Q: What does PBEsol+U give for T′-La4Ni3O8?
A: The electronic permittivity is 6.75, the ionic permittivity is 20.7, the refractive index is 2.60, the birefringence is 0.367, the reflectance below the gap is 0.197 and the electronic polarisability is 32.0 Å³ per formula unit.

Q: What does HSE06 give for GeSe [Pmmn]?
A: The electronic permittivity is 21.9, the refractive index is 4.68, the birefringence is 1.682, the reflectance below the gap is 0.419 and the electronic polarisability is 9.91 Å³ per formula unit.
Experiment gives GeSe (Pnma) a refractive index of 4.25 (at 589 nm).